Calculated properties

With r2SCAN, we obtain for Ti₅Fe₆Ga [No. 65] a bulk elastic modulus of 208 GPa.